Simulation summary

Compound, Symmetry, Functional, R(589 nm) [%], RI at 589 nm, Extinction coefficient k at 589 nm, RI at 193 nm, Extinction coefficient k at 193 nm
WMn2Ge, #123, WC, 59.45, 3.752, 3.799, 1.567, 2.631